1. decomposition of surface-bound CF2 to surface-bound CF and fluorine adatom on Rh(100): optB88-vdW//rev-vdW-DF2 (remark: not checked against measurements) reaction energy for separately adsorbed reactants and products -0.86 eV
2. wurtzite Al0.67Sc0.33N with Mg on 8.33% of the cation sites and Si on 8.33% of the cation sites, stress-free, one quasi-random Al24Sc16Si4Mg4N48 cell, lowest unconstrained path found for polarization reversal in 48 formula units: r²SCAN+rVV10 (remark: not checked against measurements) ferroelectric switching barrier 59.0 meV per formula unit
3. a-In-Zn-O (cation ratio In:Zn = 5:1), O atom (bonded to 4 In; 3.19 Å from the defect) at interstitial H (charge +1; as a hydroxyl; nearest metals In at 2.7 Å, Zn at 2.7 Å, In at 2.8 Å, In at 2.9 Å and In at 3.2 Å): LAK on r²SCAN geometries (remark: such values missed their lab check; a learned potential made the glass; includes a lasting rearrangement of the glass) ¹⁷O QCC (C_Q) -1.26 MHz
4. rutile O2Sn, selenium-for-oxygen substitution (Se_O), neutral charge state, relaxed off-site Se configuration: HSE06 interatomic distance between Se and the closest of the tin atoms neighboring it or its unrelaxed position 2.38 Å, radial force constant for the shortest Se–Sn contact (counting Sn atoms neighbouring Se or its unrelaxed site) 15.3 eV/Å², selenium–tin separation (2nd–3rd closest Sn atoms neighbouring Se or its initial position) 2.42 Å, k_stretch(Se–Sn) for the 2nd–3rd nearest Sn neighbouring Se or its starting site 13.3 eV/Å², interatomic distance between Se and the closest of the oxygen atoms neighboring it or its unrelaxed position 2.89 Å, radial force constant for the shortest Se–O contact (counting O atoms neighbouring Se or its unrelaxed site) 3.5 eV/Å²
5. Se vacancy with added F near the interface of h-BN on monolayer WSe2, z = 1.6 Å into the WSe2 monolayer, with z = 0 at interface 1: r²SCAN+rVV10 (remark: one site in one model; includes a wider rearrangement of the stack; not checked against measurements) passivation ΔE referenced to molecular F2, midgap Fermi level of single-layer WSe2, negative if exothermic -3.50 eV, passivation reaction energy (negative if exothermic) from HF, releasing 1/2 H2 (Fermi level at mid-gap of monolayer WSe2) -0.68 eV
6. AlMo3 (Pm-3n), yttrium-for-molybdenum substitution (Y_Mo), Δμi ≤ 0 and vacancy E_f ≥ 0 as the only bounds on the rich limits, no limits from other compounds: RPBE on r²SCAN geometries (remark: not checked against measurements) defect formation energy of dissolved Y, Mo-rich chemical potentials, bulk Y reference 2.04 eV, defect formation energy of dissolved Y, Al-rich chemical potentials, bulk Y reference 1.73 eV
7. monoclinic ZrO2(001) hydroxylated to 7.5 bridged OH groups/nm², C atom (in C12H29N3Ta; bonded to 3 H and C; one of 7 alike) of the adsorbed product of the step O-H* + Ta(NtBu)(NEt2)3 → O-Ta(NtBu)(NEt2)2* + HNEt2, 0.93 nm⁻² coverage: PBEsol ΔSCF on r²SCAN+rVV10 geometries (remark: its lab check passed, but had no case like this; the product may have lower forms) C 1s core ionization energy (relative to the vacuum level of the surface with no adsorbate, calibrated using one experimental peak) 289.40 eV
8. HfO4Zr (Pc), aluminum-for-zirconium substitution neighboring a carbon-for-oxygen substitution (Al_Zr–C_O), polar orthorhombic phase, Hf and Zr in alternate (001) planes, charge 0, spin 1/2, on the O site with 1 Hf and 2 Zr at a mean 2.11 Å, about C1 symmetry, nucleus: Al with 3 O at 1.77 to 1.85 Å and 1 C at 1.94 Å, part of the defect, 1.94 Å from the atom with the most spin: DD-PBE0 on HSE06 geometries (remark: the isotropic part lacks core polarization) a_iso(²⁷Al) -48.9 MHz, ²⁷Al anisotropic hyperfine constant b (A∥ = a + 2b) 1.92 MHz
9. interstitial H in amorphous In-W-Zn-O with an In:W:Zn atomic ratio of 3:1:2, N = 155 atoms, sample 1, EF − E_CBM = 0, with respect to ½H2: HSE06 (relaxed in HSE06) (remark: a learned potential made the glass; not checked against measurements) E_f at the most stable site (q = +1) -0.49 eV, formation energy at the most stable site in charge state -1 (hydride only at charge -1) 0.13 eV
10. polar orthorhombic (Pca21) HfO2 with Ca on 3.12% of the cation sites and Mo on 3.12% of the cation sites, stress-free, one quasi-random Hf30CaMoO64 cell, uniform polarization reversal through the tetragonal structure: PBEsol (remark: the same calculation in r2SCAN+rVV10 missed its lab check; real films switch at far lower fields) intrinsic coercive field from the maximum slope of the switching path, forward 15.2 MV/cm, intrinsic Ec from the steepest slope of the path (backward) 13.6 MV/cm
11. surface reaction Mo((CH3)3CN)2Cl2(a) → Mo((CH3)3CN)Cl2(a) + (CH3)3CN(a) on Mo(110) with a preadsorbed Si density of 11.4 nm⁻², simulation cell of 1.75 nm² in the surface plane: r²SCAN+rVV10//rev-vdW-DF2 (remark: the same calculation in rev-vdW-DF2 missed its lab check on clean surfaces' barriers; the barrier may be too high, as the path starts above the reactants' lowest state; the surface itself rearranges; the clean surface was searched harder than the layer) difference in gas-referenced transition-state energy between the covered and clean surfaces (covered − clean) 3.53 eV
12. Al3Ta (I4/mmm), D0₂₂ structure, equibiaxial tensile loading of the (110) plane, plane normal stress-free: PBEsol (remark: not checked against measurements; in r2SCAN an instability sets in before the peak) ideal biaxial strength (first maximum of the true stress) 25.1 GPa, biaxial engineering strain ε_peak corresponding to the peak stress 18 %
13. I in place of one Si atom 2.6 Å below the Si/Ti-terminated Ti5Si3(0001) surface: rev-vdW-DF2 perpendicular height of iodine measured from the outermost atoms of the clean surface -2.54 Å, I off-centering distance 0.06 Å, r(I–nearest Ti) 2.68 Å, r(I–nearest Si) 3.11 Å, atoms-in-molecules (AIM) charge of iodine -1.19 e, maximum host-atom displacement 0.15 Å
14. reaction Co(EtCp)2(g) + H2(g) + 2 SiH4(g) → CoSi2(s) + 7 C2H4(g): r²SCAN+rVV10//rev-vdW-DF2 (remark: this method missed its lab check, putting depositions too far uphill) ΔEel for the reaction 0.38 eV, free energy of reaction, ΔGr, at 200 °C and a partial pressure of 1 bar for each gas -1.78 eV, free energy of reaction, ΔGr, at 300 °C and a partial pressure of 1 bar for each gas -2.31 eV, free energy of reaction, ΔGr, at 400 °C and a partial pressure of 1 bar for each gas -2.83 eV
15. Al2Pt (Fm-3m), fluorite structure, uniaxial compression along [111], other stress components relaxed: r2SCAN E (small strain) 135 GPa
16. subsurface interstitial F under the Ni/Si-terminated NiSi(010) surface, axes b < a < c, the most weakly bound atom of an adsorbed layer of 10.4 F atoms/nm² (6 per cell), with the others left on the surface, most stable site up to 2.15 Å deep: rev-vdW-DF2 (remark: this method missed its lab check on pure metals; a whole plane shifted sideways, so it may depend on the slab's size; metastable, as a structure with a displaced host atom lies lower; reference state: metastable, as a structure with a displaced host atom lies lower) E − E(F on surface) 3.33 eV